an As vacancy with added H near the interface of Al2O3 on As-terminated In0.5Ga0.5As(001) (1.1 Å into the In0.5Ga0.5As from interface 1, the upper As-terminated (001) face of In0.5Ga0.5As against Al2O3) was studied in TASK (remark: one site in one model; its depth differs with its charge; the same calculation in HSE06 missed its lab check), where its trap energy ET − EV for the +2/0 transition, with respect to the In0.5Ga0.5As valence band equals 0.75 eV.